First-principles data

Crystal, Space group, Case, Theory, Upper cut-off frequency enclosing 50% of the integrated spectral thermal conductivity κ(ω) for 100 nm grains [cm-1], Upper cut-off frequency enclosing 90% of the integrated spectral thermal conductivity κ(ω) for 100 nm grains [cm-1]
AgCd2AlS4, "I-42m, #121", for T = 300 K, r2SCAN meta-GGA, 34, 90
Ba2La2Mn4O11, "Cmmm, #65", for T = 300 K, r2SCAN+U, 75, 323
Ag2Ga2GeO6, C2/m, at 300 K, r2SCAN meta-GGA, 114, 248
YZnSbO, "P4/nmm, #129", for T = 600 K, r2SCAN meta-GGA, 75, 403